Computed values

crystal & symmetry & method & result \\
\hline
HfOsAs & P-62m & r²SCAN & ρλ along the worst axis 37.7 ×10⁻¹⁶ Ω m² \\
La$_2$Mg$_4$PtAu & Amm2 & r²SCAN & ρλ along the worst axis 32.0 ×10⁻¹⁶ Ω m² \\
Sc$_2$NbNi$_9$ & P4/mmm & r²SCAN & ρλ along the worst axis 26.9 ×10⁻¹⁶ Ω m²; degree of transport spin polarisation 3 % \\
Sc3Cu6Ga5 & Immm & r²SCAN & ρλ along the worst axis 22.2 ×10⁻¹⁶ Ω m² \\
LiCa$_2$Pt$_4$Si$_3$ & P$\bar{4}$m2 & r²SCAN & ρλ along the worst axis 28.6 ×10⁻¹⁶ Ω m² \\
LaInAs & P4/nmm & r2SCAN+rVV10 & ρλ along the worst axis 71.5 ×10⁻¹⁶ Ω m² \\
Co4Ni15Ge & P4/mmm & r²SCAN & ρλ along the worst axis 15.6 ×10⁻¹⁶ Ω m²; degree of transport spin polarisation 56 % \\
Rh$_3$Bi$_2$S$_2$ & C2/m & r²SCAN & ρλ along the worst axis 61.1 ×10⁻¹⁶ Ω m² \\
Mn$_3$Pd$_7$Cu$_2$ & Fmmm & r²SCAN & ρλ along the worst axis 17.9 ×10⁻¹⁶ Ω m² \\
Ca2AuGe3 & Fddd & r²SCAN & ρλ along the worst axis 93.6 ×10⁻¹⁶ Ω m² \\
BaRhAs$_2$ & Cmcm & r²SCAN & ρλ along the worst axis 31.7 ×10⁻¹⁶ Ω m² \\
La$_2$Ni$_4$AsP$_3$ & P$\bar{4}$m2 & r²SCAN & ρλ along the worst axis 40.6 ×10⁻¹⁶ Ω m² \\
YMgGa & P-62m & r²SCAN & ρλ along the worst axis 172 ×10⁻¹⁶ Ω m² \\
UPb & I41/amd & r²SCAN & ρλ along the worst axis 21.4 ×10⁻¹⁶ Ω m² \\
Sr$_3$Ac$_2$N$_4$ & C2/m & r²SCAN & ρλ along the worst axis 348 ×10⁻¹⁶ Ω m² \\
MnNi$_5$Zn$_2$ & I4/mmm & r²SCAN & ρλ along the worst axis 19.6 ×10⁻¹⁶ Ω m² \\
Ca$_3$Sc$_2$TaN$_6$ & C2/m & r²SCAN & ρλ along the worst axis 27.5 ×10⁻¹⁶ Ω m² \\
MgZn$_2$Ga$_3$ & R$\bar{3}$m & r²SCAN & ρλ along the worst axis 17.0 ×10⁻¹⁶ Ω m² \\
CuZnGaF$_6$ & P$\bar{3}$1c & r²SCAN & ρλ along the worst axis 754 ×10⁻¹⁶ Ω m² \\
Mg$_2$Pd$_4$Ag$_3$ & C2/m & r²SCAN & ρλ along the worst axis 16.9 ×10⁻¹⁶ Ω m² \\
Ag4Au3Ga & Immm & r²SCAN & ρλ along the worst axis 11.6 ×10⁻¹⁶ Ω m² \\
Pd$_9$Pt$_2$Bi & P4/mmm & r²SCAN & ρλ along the worst axis 21.8 ×10⁻¹⁶ Ω m²; degree of transport spin polarisation -6 % \\
CaMg$_2$Au$_2$ & I4/mmm & r²SCAN & ρλ along the worst axis 12.6 ×10⁻¹⁶ Ω m² \\
Pd$_3$Ag & Cmmm & r²SCAN & ρλ along the worst axis 9.00 ×10⁻¹⁶ Ω m²; degree of transport spin polarisation -4 % \\
Zr$_3$Ni$_5$ & Cmcm & r²SCAN & ρλ along the worst axis 24.2 ×10⁻¹⁶ Ω m² \\
CuPdTe$_3$ & P2$_1$/m & r2SCAN+rVV10 & ρλ along the worst axis 65.0 ×10⁻¹⁶ Ω m² \\
Sc$_2$Rh$_5$Sb & Pbam & r²SCAN & ρλ along the worst axis 26.2 ×10⁻¹⁶ Ω m² \\
ZrPd6Pt2 & P42/mnm & r²SCAN & ρλ along the worst axis 12.7 ×10⁻¹⁶ Ω m² \\
BaIr$_3$Si$_7$ & R$\bar{3}$c & r²SCAN & ρλ along the worst axis 50.7 ×10⁻¹⁶ Ω m² \\
Cu$_2$Ag$_8$In & C2/m & r²SCAN & ρλ along the worst axis 11.1 ×10⁻¹⁶ Ω m² \\
Sc5SiS5 & C2/m & r²SCAN & ρλ along the worst axis 39.2 ×10⁻¹⁶ Ω m² \\
Ti4Mo2Ge3C3 & C2/c & r²SCAN & ρλ along the worst axis 35.2 ×10⁻¹⁶ Ω m² \\